Simulation summary

* NaGdMo₂O₈ [I-4, No. 82]: r²SCAN formation energy -2.61 eV per atom